According to collision-limit rate theory on ωB97M-V//ωB97X-D3(BJ), the gas-phase protolysis TiHBr3 + H2 → TiH2Br2 + HBr (remark: this method missed its lab check on rates; no saddle was found, and the real rate may be far lower) has a log10 of an upper limit on the reaction probability per collision at 100 °C in the high-pressure limit of -23.5, a log10 of an upper limit on the reaction probability per collision at 200 °C in the high-pressure limit of -18.3, a log10 of an upper limit on the reaction probability per collision at 300 °C in the high-pressure limit of -14.9 and a log10 of an upper limit on the reaction probability per collision at 400 °C in the high-pressure limit of -12.5.
According to collision-limit rate theory on ωB97M-V//ωB97X-D3(BJ), the bimolecular gas-phase exchange TiH<sub>3</sub>Br + BH<sub>3</sub> → TiH<sub>4</sub> + BH<sub>2</sub>Br (remark: not checked against measurements; no saddle was found, and the real rate may be far lower; the pair may be trapped as a complex) has a log10 of an upper limit on the reaction probability per collision at 100 °C in the high-pressure limit of -16.8, a log10 of an upper limit on the reaction probability per collision at 200 °C in the high-pressure limit of -13.3, a log10 of an upper limit on the reaction probability per collision at 300 °C in the high-pressure limit of -11.0 and a log10 of an upper limit on the reaction probability per collision at 400 °C in the high-pressure limit of -9.4.
According to collision-limit rate theory on ωB97M-V//ωB97X-D3(BJ), the bimolecular gas-phase exchange AlF<sub>3</sub> + Ga(CH<sub>3</sub>)<sub>3</sub> → Al(CH<sub>3</sub>)F<sub>2</sub> + Ga(CH<sub>3</sub>)<sub>2</sub>F (remark: not checked against measurements; no saddle was found, and the real rate may be far lower; the pair may be trapped as a complex) has a log10 of an upper limit on the reaction probability per collision at 100 °C in the high-pressure limit of -3.2, a log10 of an upper limit on the reaction probability per collision at 200 °C in the high-pressure limit of -2.3, a log10 of an upper limit on the reaction probability per collision at 300 °C in the high-pressure limit of -1.7 and a log10 of an upper limit on the reaction probability per collision at 400 °C in the high-pressure limit of -1.3.
At the collision-limit rate theory on ωB97M-V//ωB97X-D3(BJ) level, the homogeneous gas-phase protolytic reaction between TiHI<sub>3</sub> and H<sub>2</sub> producing TiH<sub>2</sub>I<sub>2</sub> and HI (remark: this method missed its lab check on rates; no saddle was found, and the real rate may be far lower; the pair may lose H2 instead) shows a log10 of an upper limit on the reaction probability per collision at 100 °C in the high-pressure limit of -21.8, a log10 of an upper limit on the reaction probability per collision at 200 °C in the high-pressure limit of -16.9, a log10 of an upper limit on the reaction probability per collision at 300 °C in the high-pressure limit of -13.7 and a log10 of an upper limit on the reaction probability per collision at 400 °C in the high-pressure limit of -11.4.
According to collision-limit rate theory on ωB97M-V//ωB97X-D3(BJ), the gas-phase protolysis Ni(acac)2 + CH3CH(CH3)OH → Ni(CH3CH(CH3)O)(acac) + Hacac (Hacac: acetylacetone (enol), acac: acetylacetonate) (remark: this method missed its lab check on rates; no saddle was found, and the real rate may be far lower; a ground state's spin is unsure) has a log10 of an upper limit on the reaction probability per collision at 100 °C in the high-pressure limit of -14.0, a log10 of an upper limit on the reaction probability per collision at 200 °C in the high-pressure limit of -11.0, a log10 of an upper limit on the reaction probability per collision at 300 °C in the high-pressure limit of -9.0 and a log10 of an upper limit on the reaction probability per collision at 400 °C in the high-pressure limit of -7.6.
At the collision-limit rate theory on ωB97M-V//ωB97X-D3(BJ) level, the gas-phase ligand exchange Ta(CH3)4Cl + Al(CH3)3 → Ta(CH3)5 + Al(CH3)2Cl (remark: not checked against measurements; no saddle was found, and the real rate may be far lower) shows a log10 of an upper limit on the reaction probability per collision at 100 °C in the high-pressure limit of -2.2, a log10 of an upper limit on the reaction probability per collision at 200 °C in the high-pressure limit of -1.7, a log10 of an upper limit on the reaction probability per collision at 300 °C in the high-pressure limit of -1.4 and a log10 of an upper limit on the reaction probability per collision at 400 °C in the high-pressure limit of -1.1.